* free-standing (001) slab of polar orthorhombic (Pca21) ZrO2 with 6 cation layers, polar axis c, 1×2 cell, with 2 × (OH⁻ added on the positive face and H⁺ added on the negative face), doped with 1 Ti for Zr per 53 Å² cell, dopants in the outermost cation layer at the polarization's positive face: PBEsol on r2SCAN+rVV10 geometries (remark: not checked against measurements; sensitive to the arrangement of H) E_vac offset change vs. undoped film (P+ face minus P− face) -0.08 eV
* amorphous In-Ga-Zn-O (In:Ga:Zn = 2:1:1), O atom (bonded to 1 In and 2 Ga; 2.78 Å from the defect) at an O vacancy (charge +2; the missing O was bonded to 3 In; nearest metals In at 2.2 Å, In at 2.5 Å, Ga at 2.7 Å, Zn at 2.7 Å and Zn at 2.8 Å): LAK on r2SCAN geometries (remark: such values missed their lab check; a learned potential made the glass; includes a lasting rearrangement of the glass) ¹⁷O NMR quadrupolar coupling parameter C_Q 4.93 MHz
* amorphous SiO2 with 4.1 OH per nm², HfCl4 adsorbed on a full inhibitor layer of methanesulfonic acid (bound by MeSO3H + OH* → CH3SO3* + H2O; 3.4 per nm²), less one molecule per cell,, 1.45 nm² cell, gas at 10 Pa: transition-state theory on r2SCAN+rVV10 (remark: not checked against measurements; one patch of a glass that a learned potential made; the slab has a lower form; with estimated vibrations) log10 of the equilibrium fractional coverage of the molecular (non-dissociated) precursor state at 250 °C, ignoring its reactions -1.9
* model 2 of SiO2 on polar 4H-SiC surfaces, Si atom (bonded to 1 F at 1.59 Å and 3 C at 1.86 to 1.87 Å; bonded to the added F; 0.8 Å into the 4H-SiC from the interface at the Si face (0001) of 4H-SiC) at a Si dangling bond (backed by three C) with added F (charge 0; 0.1 Å into the 4H-SiC from the interface at the Si face (0001) of 4H-SiC) in a stack: HSE06 ΔSCF (remark: atoms' shifts narrowly missed their lab check; one small model of the interface; the frozen core made Si's shifts 12% too large in test molecules) Si 2p core-level shift (CLS) referenced to the average binding energy inside the 4H-SiC with the defect absent 0.72 eV
* a-Hf2Si2O5N2, reaction Hf-N + NH3 → Hf-NH2 + H-N of one molecule with one Hf-N bond, at one 2.33 Å bond picked as typical, with the attacked Hf bonded to 6 O and 1 N, and the leaving N to 1 Si and 3 Hf at angles of 90°, 101° and 114° to the bond: PBE0-D3(BJ) on r2SCAN+rVV10 geometries (remark: not checked against measurements; a learned potential made the glass; other bonds change too; the search is unsure in glasses with a metal; includes a lasting rearrangement of the glass) energy of the pre-reaction complex relative to the gas-phase molecule and the bare glass 0.60 eV
* RhSi (rhodium silicide) (space group P213), suspended 0.64 nm diameter [111]-oriented nanowire, 20 atoms per repeat, as Rh10Si10: PBEsol on rescaled r2SCAN geometries (remark: not checked against measurements) excess energy with respect to bulk at 0 K 1.222 eV/atom, effective surface energy γ_eff at 0 K (excess energy per nominal area) 2.43 J/m²
* face-centered cubic random alloy of composition Al0.917Mg0.083: DFT-r2SCAN cell length a 4.033 Å, average Al-Al bond length 2.846 Å, Al-Mg bond length (average) 2.883 Å, average Mg-Mg bond length 2.881 Å
* InGaZnO4 in a low-density amorphous state at 5.24 g/cm³, In atom (with a share of the trapped electrons; neighbours O at 2.11, 2.12 and 2.18 Å; nearest metal In at 2.67 Å; 2.66 Å from the defect) at interstitial H (charge -1; as a hydroxyl; nearest metals Ga at 2.6 Å, In at 2.7 Å, In at 2.7 Å, In at 2.9 Å and Zn at 3.0 Å): DFT-r2SCAN (remark: such values missed their lab check, which had only other elements; a learned potential made the glass; metals trap two of the electrons, and in HSE06 such forms are almost never as stable as charge +1; includes a lasting rearrangement of the glass) C_Q(¹¹⁵In) -374 MHz, EFG tensor asymmetry 0.63